Calculated properties

Calculations on C_In in w-InN (charge +1, C relaxed off the site, no free-carrier scattering, 1e20 defects/cm³) with HSE06 (partly with r²SCAN force constants) + T-matrix and Boltzmann transport (remark: the same calculation in r2SCAN missed its lab check on dopants that give free carriers; the defect's scattering is probably a little low; from a small supercell, whose images affect the defect strongly; rough, as an atom is too loosely held to be harmonic) yield a mean phonon-defect scattering rate (0.5 THz) of 1.7 ns⁻¹, a mean phonon-defect scattering rate (1 THz) of 240 ns⁻¹, a mean phonon-defect scattering rate (1.5 THz) of 26 ns⁻¹, a mean phonon-defect scattering rate (2 THz) of 43 ns⁻¹, a mean phonon-defect scattering rate (3 THz) of 96 ns⁻¹ and a mean phonon-defect scattering rate (4 THz) of 110 ns⁻¹.
Calculations on Cr_B in c-BP (charge -1, no free-carrier scattering, 1e20 defects/cm³) with r²SCAN + T-matrix and Boltzmann transport (remark: this method missed its lab check on dopants that give free carriers) yield a mean phonon-defect scattering rate (1.5 THz) of 0.14 ns⁻¹, a mean phonon-defect scattering rate (2 THz) of 0.48 ns⁻¹, a mean phonon-defect scattering rate (3 THz) of 3.2 ns⁻¹, a mean phonon-defect scattering rate (4 THz) of 19 ns⁻¹, a mean phonon-defect scattering rate (6 THz) of 220 ns⁻¹ and a mean phonon-defect scattering rate (8 THz) of 160 ns⁻¹.
With PBEsol (partly with r²SCAN force constants) + T-matrix and Boltzmann transport, we obtain for I_Ge in diamond-cubic Ge in Fd3̄m (charge +1, no free-carrier scattering, 1e20 defects/cm³) (remark: the same calculation in r2SCAN missed its lab check on dopants that give free carriers; rough, as its electronic state depends on the k-points; the host's gap nearly or wholly closes in this functional; the force constants are rough) a mean phonon-defect scattering rate (0.5 THz) of 0.31 ns⁻¹, a mean phonon-defect scattering rate (1 THz) of 11 ns⁻¹, a mean phonon-defect scattering rate (1.5 THz) of 160 ns⁻¹, a mean phonon-defect scattering rate (2 THz) of 100 ns⁻¹, a mean phonon-defect scattering rate (3 THz) of 84 ns⁻¹ and a mean phonon-defect scattering rate (4 THz) of 86 ns⁻¹.
Calculations on Cr_Al in B3 AlAs (charge -1, 4 unpaired electrons, no free-carrier scattering, 1e20 defects/cm³) with PBEsol (partly with r²SCAN force constants) + T-matrix and Boltzmann transport (remark: the same calculation in r2SCAN missed its lab check on dopants that give free carriers; the defect's scattering is probably a little low; leaves out scattering by the defect's spin or reorientation; from a small supercell, whose images affect the defect strongly; sensitive to a small gap between the defect's levels) yield a mean phonon-defect scattering rate (0.5 THz) of 0.39 ns⁻¹, a mean phonon-defect scattering rate (1 THz) of 15 ns⁻¹, a mean phonon-defect scattering rate (1.5 THz) of 190 ns⁻¹, a mean phonon-defect scattering rate (2 THz) of 140 ns⁻¹, a mean phonon-defect scattering rate (3 THz) of 71 ns⁻¹ and a mean phonon-defect scattering rate (4 THz) of 60 ns⁻¹.
With HSE06 (partly with r²SCAN force constants) + T-matrix and Boltzmann transport, we obtain for Znᵢ in 4H-SiC (4H polytype, neutral, 1e20 defects/cm³) (remark: the same calculation in r2SCAN missed its lab check; from a small supercell, whose images affect the defect strongly) a mean phonon-defect scattering rate (2 THz) of 1.0 ns⁻¹, a mean phonon-defect scattering rate (3 THz) of 170 ns⁻¹, a mean phonon-defect scattering rate (4 THz) of 170 ns⁻¹, a mean phonon-defect scattering rate (6 THz) of 130 ns⁻¹, a mean phonon-defect scattering rate (8 THz) of 120 ns⁻¹ and a mean phonon-defect scattering rate (12 THz) of 110 ns⁻¹.
Calculations on Clᵢ in cubic GaAs (charge +1, no free-carrier scattering, 1e20 defects/cm³) with HSE06 (partly with r²SCAN force constants) + T-matrix and Boltzmann transport (remark: the same calculation in r2SCAN missed its lab check on dopants that give free carriers; the defect's scattering is probably a little low; from a small supercell, whose images affect the defect strongly; rough, as an atom is too loosely held to be harmonic) yield a mean phonon-defect scattering rate (0.5 THz) of 0.029 ns⁻¹, a mean phonon-defect scattering rate (1 THz) of 2.2 ns⁻¹, a mean phonon-defect scattering rate (1.5 THz) of 15 ns⁻¹, a mean phonon-defect scattering rate (2 THz) of 59 ns⁻¹, a mean phonon-defect scattering rate (3 THz) of 60 ns⁻¹ and a mean phonon-defect scattering rate (4 THz) of 29 ns⁻¹.
Calculations on Pᵢ in monoclinic HfO₂ in P2₁/c (charge +3, no free-carrier scattering, 1e20 defects/cm³) with PBEsol (partly with r²SCAN force constants) + T-matrix and Boltzmann transport (remark: the same calculation in r2SCAN missed its lab check on dopants that give free carriers; the defect's scattering is probably a little low; the host's anharmonic force constants fit less well than usual) yield a mean phonon-defect scattering rate (1.5 THz) of 7.3 ns⁻¹, a mean phonon-defect scattering rate (2 THz) of 26 ns⁻¹, a mean phonon-defect scattering rate (3 THz) of 110 ns⁻¹, a mean phonon-defect scattering rate (4 THz) of 140 ns⁻¹, a mean phonon-defect scattering rate (6 THz) of 160 ns⁻¹ and a mean phonon-defect scattering rate (8 THz) of 200 ns⁻¹.
With HSE06 (partly with r²SCAN force constants) + T-matrix and Boltzmann transport, we obtain for S_As in cubic BAs in F4̄3m (neutral, 1 unpaired electron, 1e20 defects/cm³) (remark: the same calculation in r2SCAN missed its lab check; leaves out scattering by the defect's spin or reorientation; from a small supercell, whose images affect the defect strongly; the force constants are rough) a mean phonon-defect scattering rate (1.5 THz) of 0.35 ns⁻¹, a mean phonon-defect scattering rate (2 THz) of 1.1 ns⁻¹, a mean phonon-defect scattering rate (3 THz) of 6.9 ns⁻¹, a mean phonon-defect scattering rate (4 THz) of 27 ns⁻¹, a mean phonon-defect scattering rate (6 THz) of 42 ns⁻¹ and a mean phonon-defect scattering rate (8 THz) of 56 ns⁻¹.
With r²SCAN + T-matrix and Boltzmann transport, we obtain for Na_Ga in zinc-blende GaSb in F4̄3m (charge -2, Na relaxed off the site, like an interstitial beside a vacancy, no free-carrier scattering, 1e20 defects/cm³) (remark: this method missed its lab check on dopants that give free carriers; the defect's scattering is probably a little low) a mean phonon-defect scattering rate (0.5 THz) of 0.37 ns⁻¹, a mean phonon-defect scattering rate (1 THz) of 12 ns⁻¹, a mean phonon-defect scattering rate (1.5 THz) of 94 ns⁻¹, a mean phonon-defect scattering rate (2 THz) of 100 ns⁻¹ and a mean phonon-defect scattering rate (3 THz) of 73 ns⁻¹.
Calculations on Pt_Zn in wurtzite ZnO in P6₃mc (charge -1, 1 unpaired electron, Pt relaxed off the site, no free-carrier scattering, 1e20 defects/cm³) with r²SCAN + T-matrix and Boltzmann transport (remark: this method missed its lab check on dopants that give free carriers; the defect's scattering is probably a little low; leaves out scattering by the defect's spin or reorientation; the longest shear waves are probably too slow) yield a mean phonon-defect scattering rate (0.5 THz) of 0.39 ns⁻¹ and a mean phonon-defect scattering rate (1 THz) of 170 ns⁻¹.
Calculations on As_O in monoclinic ZrO₂ (threefold O site, charge +5, As relaxed off the site, like an interstitial beside a vacancy, no free-carrier scattering, 1e20 defects/cm³) with PBEsol (partly with r²SCAN force constants) + T-matrix and Boltzmann transport (remark: the same calculation in r2SCAN missed its lab check on dopants that give free carriers; the defect's scattering is probably a little low; the host's anharmonic force constants fit less well than usual) yield a mean phonon-defect scattering rate (1.5 THz) of 26 ns⁻¹, a mean phonon-defect scattering rate (2 THz) of 170 ns⁻¹, a mean phonon-defect scattering rate (3 THz) of 210 ns⁻¹, a mean phonon-defect scattering rate (4 THz) of 260 ns⁻¹, a mean phonon-defect scattering rate (6 THz) of 300 ns⁻¹ and a mean phonon-defect scattering rate (8 THz) of 310 ns⁻¹.
Calculations on Te_Si in diamond cubic Si in Fd3̄m (neutral, 1e20 defects/cm³) with PBEsol (partly with r²SCAN force constants) + T-matrix and Boltzmann transport (remark: the same calculation in r2SCAN missed its lab check; rough, as its electronic state depends on the k-points; sensitive to a small gap between the defect's levels) yield a mean phonon-defect scattering rate (1 THz) of 1.1 ns⁻¹, a mean phonon-defect scattering rate (1.5 THz) of 14 ns⁻¹, a mean phonon-defect scattering rate (2 THz) of 460 ns⁻¹, a mean phonon-defect scattering rate (3 THz) of 99 ns⁻¹, a mean phonon-defect scattering rate (4 THz) of 100 ns⁻¹ and a mean phonon-defect scattering rate (6 THz) of 130 ns⁻¹.
With PBEsol (partly with r²SCAN force constants) + T-matrix and Boltzmann transport, we obtain for Pᵢ in α-Al₂O₃ (charge -1, no free-carrier scattering, 1e20 defects/cm³) (remark: the same calculation in r2SCAN missed its lab check on dopants that give free carriers; the defect's scattering is probably a little low) a mean phonon-defect scattering rate (2 THz) of 4.2 ns⁻¹, a mean phonon-defect scattering rate (3 THz) of 35 ns⁻¹, a mean phonon-defect scattering rate (4 THz) of 360 ns⁻¹, a mean phonon-defect scattering rate (6 THz) of 280 ns⁻¹, a mean phonon-defect scattering rate (8 THz) of 240 ns⁻¹ and a mean phonon-defect scattering rate (12 THz) of 270 ns⁻¹.
Calculations on Cl_O in corundum-type Ga₂O₃ (charge +1, no free-carrier scattering, 1e20 defects/cm³) with r²SCAN + T-matrix and Boltzmann transport (remark: this method missed its lab check on dopants that give free carriers; the defect's scattering is probably a little low) yield a mean phonon-defect scattering rate (1.5 THz) of 0.90 ns⁻¹, a mean phonon-defect scattering rate (2 THz) of 3.3 ns⁻¹, a mean phonon-defect scattering rate (3 THz) of 45 ns⁻¹, a mean phonon-defect scattering rate (4 THz) of 83 ns⁻¹, a mean phonon-defect scattering rate (6 THz) of 75 ns⁻¹ and a mean phonon-defect scattering rate (8 THz) of 100 ns⁻¹.
Calculations on a vacancy on the Te sublattice of sphalerite ZnTe (charge +2, no free-carrier scattering, 1e20 defects/cm³) with r²SCAN + T-matrix and Boltzmann transport (remark: this method missed its lab check on dopants that give free carriers; the defect's scattering is probably a little low; a lower structure may have been missed; this charge state may not be the stable one) yield a mean phonon-defect scattering rate (0.5 THz) of 1.2 ns⁻¹, a mean phonon-defect scattering rate (1 THz) of 33 ns⁻¹, a mean phonon-defect scattering rate (1.5 THz) of 100 ns⁻¹ and a mean phonon-defect scattering rate (2 THz) of 100 ns⁻¹.
With PBEsol (partly with r²SCAN force constants) + T-matrix and Boltzmann transport, we obtain for Niᵢ in α-GaN (neutral, 1e20 defects/cm³) (remark: the same calculation in r2SCAN missed its lab check; rough, as an atom is too loosely held to be harmonic) a mean phonon-defect scattering rate (1 THz) of 3.9 ns⁻¹, a mean phonon-defect scattering rate (1.5 THz) of 4.2 ns⁻¹, a mean phonon-defect scattering rate (2 THz) of 9.0 ns⁻¹, a mean phonon-defect scattering rate (3 THz) of 52 ns⁻¹, a mean phonon-defect scattering rate (4 THz) of 64 ns⁻¹ and a mean phonon-defect scattering rate (6 THz) of 72 ns⁻¹.
Calculations on Na on Ga's site in ZnInGaO4 in R3m (ordered model, charge -2, no free-carrier scattering, 1e20 defects/cm³) with PBEsol (partly with r²SCAN force constants) + T-matrix and Boltzmann transport (remark: the same calculation in r2SCAN missed its lab check on dopants that give free carriers; the defect's scattering is probably a little low; the real, disordered material conducts heat much less well) yield a mean phonon-defect scattering rate (1.5 THz) of 2.7 ns⁻¹.
With r²SCAN + T-matrix and Boltzmann transport, we obtain for interstitial Ni in C in Fd-3m (charge +1, 1 unpaired electron, no free-carrier scattering, 1e20 defects/cm³) (remark: this method missed its lab check on dopants that give free carriers; leaves out scattering by the defect's spin or reorientation; rough, as its electronic state depends on the k-points; rough, as an atom is too loosely held to be harmonic) a mean phonon-defect scattering rate (4 THz) of 57 ns⁻¹, a mean phonon-defect scattering rate (6 THz) of 250 ns⁻¹, a mean phonon-defect scattering rate (8 THz) of 130 ns⁻¹, a mean phonon-defect scattering rate (12 THz) of 230 ns⁻¹, a mean phonon-defect scattering rate (16 THz) of 210 ns⁻¹ and a mean phonon-defect scattering rate (24 THz) of 190 ns⁻¹.
Calculations on Pt_In in bixbyite In₂O₃ (S6-symmetric In site, charge +2, 1 unpaired electron, no free-carrier scattering, 1e20 defects/cm³) with HSE06 (partly with r²SCAN force constants) + T-matrix and Boltzmann transport (remark: the same calculation in r2SCAN missed its lab check on dopants that give free carriers; the defect's scattering is probably a little low; leaves out scattering by the defect's spin or reorientation) yield a mean phonon-defect scattering rate (0.5 THz) of 0.032 ns⁻¹, a mean phonon-defect scattering rate (1 THz) of 0.46 ns⁻¹, a mean phonon-defect scattering rate (1.5 THz) of 2.3 ns⁻¹, a mean phonon-defect scattering rate (2 THz) of 8.4 ns⁻¹, a mean phonon-defect scattering rate (3 THz) of 38 ns⁻¹ and a mean phonon-defect scattering rate (4 THz) of 61 ns⁻¹.
With HSE06 (partly with r²SCAN force constants) + T-matrix and Boltzmann transport, we obtain for Na on Si's site in zinc-blende GeSi in F-43m (ordered model, neutral, 1 unpaired electron, 1e20 defects/cm³) (remark: the same calculation in r2SCAN missed its lab check; leaves out scattering by the defect's spin or reorientation; the change in the bonds probably reaches beyond the atoms calculated; rough, as its spin state depends on the k-points; the real, disordered material conducts heat much less well; rough, as an atom is too loosely held to be harmonic) a mean phonon-defect scattering rate (0.5 THz) of 270 ns⁻¹, a mean phonon-defect scattering rate (1 THz) of 2.2 ns⁻¹, a mean phonon-defect scattering rate (1.5 THz) of 15 ns⁻¹, a mean phonon-defect scattering rate (2 THz) of 30 ns⁻¹, a mean phonon-defect scattering rate (3 THz) of 95 ns⁻¹ and a mean phonon-defect scattering rate (4 THz) of 110 ns⁻¹.
Calculations on As_Se in zinc-blende ZnSe in F4̄3m (charge -1, no free-carrier scattering, 1e20 defects/cm³) with PBEsol (partly with r²SCAN force constants) + T-matrix and Boltzmann transport (remark: the same calculation in r2SCAN missed its lab check on dopants that give free carriers; the defect's scattering is probably a little low; the change in the bonds probably reaches beyond the atoms calculated) yield a mean phonon-defect scattering rate (0.5 THz) of 0.0019 ns⁻¹, a mean phonon-defect scattering rate (1 THz) of 0.081 ns⁻¹, a mean phonon-defect scattering rate (1.5 THz) of 2.6 ns⁻¹, a mean phonon-defect scattering rate (2 THz) of 20 ns⁻¹ and a mean phonon-defect scattering rate (3 THz) of 11 ns⁻¹.